At the r²SCAN level, monoclinic CaSn2 intermetallic in P21/m shows an average volume per atom of 27.8 Å^3/atom.
According to MACE-MPA-0 (machine-learned potential), rhombohedral tungsten titanium zirconium carbide (WTi2ZrC4) in R3m has a minimum optical phonon frequency ω_min at the Γ point (imaginary modes negative) of 84.66 cm^-1.